{"compound": "MnP-type VAs", "system": "(001) surface plane, t_film = 9.4 Å", "method": "DFT-PBE", "E_surf [J m-2]": 1.68}
{"compound": "CaCdCl₄", "space_group": "C2/m", "system": "two-dimensional (2D) nanosheet, 1L", "method": "PBE+D3(BJ)", "ionization energy [eV]": 8.06}
{"compound": "GeSi₅", "space_group": "I4̄m2", "system": "(100) surface plane, 7.8 Å thick hydrogen-passivated film", "method": "DFT-PBEsol", "ionization energy [eV]": 4.66}
{"compound": "Zr2TiMoSi8", "space_group": "P2", "method": "SevenNet-0 (machine-learned potential)", "volume per atom [Å³ per atom]": 15.2}